Calculated properties

formula & symmetry & theory & result \\
\hline
hexagonal Re$_{3}$Zr$_{3}$Si$_{2}$B & P-62m & r2SCAN meta-GGA & shear modulus 131 GPa; Young's modulus 329 GPa \\
triclinic V$_{2}$Fe$_{3}$O$_{8}$ & P-1 & r2SCAN+U & bulk modulus 194 GPa \\
monoclinic Ni$_{2}$CuBiO$_{6}$ & C2/m & r2SCAN+U+rVV10 & largest atomic moment 1.54 μB; magnetisation 0.00 T; lead of parallel spins over the best other order -116 meV per magnetic atom \\
tetragonal Sn$_{2}$RuSc & P4$_{2}$/mnm & r2SCAN meta-GGA & volume 22.0 Å³ per atom \\